At the r2SCAN+rVV10 level, Ta₅Ge₃(110) on cubic C(110) shows a shortest distance across of 1.96 Å.